Calculated properties

| crystal | case | method | d_min(Al) at the lowest-energy domain-wall site [Å] | Bader charge of Al at its most stable site at the domain wall [e] | shortest Al bond length in the preferred domain [Å] | Bader charge on Al in the energetically favoured domain [e] |
|---|---|---|---|---|---|---|
| Al_Hf–V_O pair at the 180° domain wall lying in the (010) plane of the polar o-phase (Pca2₁) of Hf0.5Zr0.5O2 | cation layers stacked alternately along c, same tetragonal pattern and aligned polar layers across the wall, defect (q = +1) on nonpolar parent sites (0, 0, 0) and (-0.25, -0.25, 0.25), O site of coordination number 3, one defect for every 53 Å² of wall | r2SCAN+rVV10 | 1.80 | 2.58 | 1.81 | 2.59 |